Simulation summary

Calculations on a sodium–gold defect pair (Na(i)–Au(Si)) in c-silicon (total magnetic moment 0 μB for q = 0 and 1 μB for q = -1, metastable configuration at q = 0) with DD-r²SCAN (remark: the spin is unsure) yield a (0/-) CTL above the VBM of 0.69 eV and a (0/-) CTL below the CBM of 0.46 eV.

With HSE06, we obtain for Li on Al's site in ScAl7N8 (Cm) (an ordered alloy, on the 2a site with 4 N neighbours at a mean 1.91 Å) (remark: the carriers may be the host's own; a charge may not be stable; the host's gap may be too narrow) a (2+/+) CTL above the VBM of 0.85 eV and a (2+/+) CTL below the CBM of 4.50 eV.

With DD-RSH-CAM, we obtain for a titanium-for-germanium substitution (Ti(Ge)) in GeSi3 (P-4m2) (ordered phase of the alloy) (remark: less sure for a partly filled d or f shell; this method missed its lab check) a (0/-) CTL above the VBM of 0.67 eV and a (0/-) CTL below the CBM of 0.20 eV.

Calculations on a nitrogen–boron defect pair (N(O)–B(Si)) in sinoite (disilicon dinitride oxide) (lowest-energy configuration for each charge state) with HSE06 (remark: not checked against measurements) yield a (+/0) CTL above the VBM of 0.87 eV, a shift per unit pressure of the (+1/0) defect level measured from the valence band edge, ET − EV of -24 meV/GPa and a ∂(E_CBM − ε(+1/0))/∂P of 82 meV/GPa.

With r²SCAN+rVV10 with HSE06 band edges, we obtain for a tungsten-for-germanium substitution (W(Ge)) in Ge4Se3S (P-1) (ordered alloy, host site 2i (neighbors: 1 × S, 2 × Se, ⟨d⟩ = 2.53 Å)) (remark: spin-orbit coupling matters here, and is left out; less sure for a partly filled d or f shell) a (-/2-) CTL above the VBM of 1.15 eV and a (-/2-) CTL below the CBM of 0.31 eV.

Calculations on a platinum-for-magnesium substitution (Pt(Mg)) in magnesium aluminate spinel (Fd-3m) with DD-RSH-CAM (remark: spin-orbit coupling matters here, and is left out; less sure for a partly filled d or f shell; the carriers may be the host's own; a charge may not be stable; the host's gap may be too wide) yield a (4+/3+) CTL above the VBM of 0.84 eV and a (4+/3+) CTL below the CBM of 8.40 eV.

With r²SCAN with HSE06 band edges, we obtain for a calcium-for-hafnium substitution (Ca(Hf)) in tetragonal hafnium oxide (remark: the host's gap may be too narrow; the carriers probably lie mostly on the host's atoms) a (0/2-) CTL above the VBM of 1.42 eV and a (0/2-) CTL below the CBM of 4.95 eV.

Calculations on Au on Al's site in InAl3P4 (P-43m) (an ordered alloy) with G₀W₀@r²SCAN + r²SCAN relaxation energies (remark: spin-orbit coupling matters here, and is left out; less sure for a partly filled d or f shell; the host's gap may be too narrow; not converged with the cell's size; not checked against measurements) yield a (-/2-) CTL above the VBM of 1.58 eV.